DFT results

Crystal & Symmetry & Case & Method & Remark & Result \\
\hline
YLuTa2O8 & C2 & Mo_Ta center (site 1 of 2), site fraction 1/4 & DFT (PBEsol) & - & total spin magnetic moment of the cell 1 μ_B; maximum site-projected spin moment 0.751 μ_B \\
cadmium indium oxide & I4_1/amd & In-site vanadium, site fraction 1/8 & PBEsol+SOC & doubtful: the moment doesn't fit the electron count, so bands are partly filled on this k-mesh & total spin magnetic moment of the cell 1.864 μ_B; maximum site-projected spin moment 1.667 μ_B; maximum magnitude of the site-projected orbital moment 0.040 μ_B \\
TaTiV3W & R3m & - & PET-OMAD-S (machine-learned potential) & - & atomic volume 15.1 Å3/atom \\
CrMn2Si & P4/mmm & - & r2SCAN meta-GGA & - & a-axis length 2.794 Å; lattice parameter c 5.488 Å \\
double perovskite strontium copper tungstate & - & - & r2SCAN meta-GGA & - & theoretical band gap 0.38 eV \\
K2TeSe3 (001) & P2_1/c & d_slab = 18.8 Å & GAM & - & electron affinity (EA) 3.30 eV \\
TlCrC2O6 & R-3 & V_C^{0} center, supercell size: 30 atoms & PBEsol+DMFT & - & largest long-lived d-shell local moment in the paramagnetic state 1.996 μ_B; largest instantaneous d-electron local moment 2.378 μ_B \\
Cd2HgSe2Te (100) & Imm2 & d_slab = 11.0 Å & MS2 & - & electron affinity (EA) 4.39 eV \\
HfMoSn2Se8 & C2/m & - & HSE06 hybrid DFT & - & theoretical band gap 0.00 eV \\
C15 TaCo2 & - & - & DFT-LDA & - & density of electronic states g(E) within roughly 0.4 eV on either side of the Fermi level 1.518 states/eV per atom; spin polarisation near the Fermi level -6.92 %; maximum site-projected spin moment 0.225 μ_B \\
LaCoSi3 & I4mm & (100) surface, 8.3 Å film & PET-OMat-S (machine-learned potential) & - & surface formation energy 1.18 J/m2 \\
Ta3Nb2N5 & P-6m2 & neutral Nb vacancy, 40-atom cell & DFT (PBEsol) & - & density of electronic states g(E) within roughly 0.4 eV on either side of the Fermi level 0.223 states/eV per atom \\
Ca4LaSe5 (001) & I4/mmm & d_slab = 14.8 Å & DFT (PBEsol) & - & surface formation energy 0.45 J/m2 \\
TaRh & - & film with its surfaces parallel to the (001) planes, approximately 11 Å in thickness, {0001}-oriented in the parent hexagonal frame, cobalt in place of the outermost rhodium & PBEsol+DMFT & - & largest long-lived d-shell local moment in the paramagnetic state 0.264 μ_B; largest instantaneous d-electron local moment 1.498 μ_B; quasiparticle mass renormalisation 1.161 \\
Zr2CoZn & P4/mmm & Al_Zn center, site fraction 1/8 & DFT (PBEsol) & - & density of electronic states g(E) within roughly 0.4 eV on either side of the Fermi level 0.752 states/eV per atom; total spin magnetic moment of the cell 0.000 μ_B; maximum site-projected spin moment 0.938 μ_B \\
HfZrTi2As2 & Cmcm & - & DFT (PBEsol) & - & θD from elastic constants 390.2 K \\
SrRu2SiP (100) & I4mm & d_slab = 8.2 Å & HSE06 hybrid DFT & doubtful: it includes the strain energy of another functional's geometry & surface formation energy 1.85 J/m2 \\
Ti4SnTe8 & I-4m2 & V_Te^{0} center (3-fold site), 26-atom supercell, referenced to the pure elements & TM & doubtful: it includes the strain energy of another functional's geometry & defect formation energy 3.35 eV \\
MnPt2Se6 & C2/m & - & HSEsol & - & theoretical band gap 0.00 eV \\
Cu6AlAg & Cmmm & - & DFT (PBEsol) & doubtful: it relaxed to a cell whose proportions differ from the given one's by over 8% & atomic volume 12.4 Å3/atom \\
In4HgTe3 & P2/c & As_Te center (site 2 of 3), site fraction 1/12 & DFT (PBEsol) & - & density of electronic states g(E) within roughly 0.4 eV on either side of the Fermi level 0.375 states/eV per atom \\
Hf2O & Pnnm & - & r2SCAN meta-GGA & - & a-axis length 5.073 Å; b-axis lattice constant 5.704 Å; lattice parameter c 3.160 Å; density 13.55 g/cc; mean nearest-neighbour (NN) spacing 2.262 Å; minimum nearest-neighbour distance 2.262 Å \\
VBr2I & Cmcm & S_Br center, site fraction 1/16 & r2SCAN+D3(BJ)-ATM & - & total spin magnetic moment of the cell 15 μ_B; maximum site-projected spin moment 1.942 μ_B \\
Y2PdAg & P4/mmm & - & PET-MAD-S 1.6 (machine-learned potential) & - & K0 71 GPa \\